DFT results

* Sc2BiAlO6 [P-6m2]: PBEsol ρ 5.478 g cm⁻³, mean NN distance 2.034 Å, unit cell dimension a 3.549 Å, unit-cell edge length c 11.72 Å, mean bond length between the Bi site and its 5 nearest neighbours 2.180 Å
* W3Nb [P2/m]: PBE ρ 16.23 g cm⁻³, mean NN distance 2.769 Å, unit cell dimension a 2.774 Å, length of lattice vector b 4.538 Å, unit-cell edge length c 5.318 Å, cell angle beta (conventional cell) 100.0 °
* Tc2N3F3 [C2]: PBEsol ρ 5.024 g cm⁻³, unit cell dimension a 8.517 Å, length of lattice vector b 5.036 Å, unit-cell edge length c 4.559 Å, cell angle beta (conventional cell) 94.69 °, mean bond length between the Tc site and its 5 nearest neighbours 1.907 Å
* Mg5Cd2O7 [I4/mmm]: PBE ρ 4.921 g cm⁻³, mean NN distance 2.116 Å, unit cell dimension a 3.157 Å, unit-cell edge length c 31.03 Å, mean bond length between the Cd site and its 6 nearest neighbours 2.273 Å